DFT results

Compound & Symmetry & Case & Method & Energy relative to the unstrained cell [meV/atom] & Uniaxial stress, positive in tension [GPa] \\
\hline
Al$_{3}$AsNP & Imm2 & [010] axis strained uniaxially by +0.5% & vdW-DF-C09 & 0.177 & 0.648 \\